DFT results

Q: What does AMSET without the carriers' screening of phonons (r2SCAN's bands fitted to HSE06's, with spin-orbit coupling) give for ordered GeTe₀.₅Se₀.₅ in R3m (temperature: 900, bands: hse06, carriers: electrons, doping: 19)?
A: The inverse electron lifetime due to polar phonons in the impurity-free crystal at 900 K is 58.0 per ps and the Seebeck coefficient calculated with AMSET at 900 K and an electron concentration of 10¹⁹ cm⁻³ is -343 μV K⁻¹.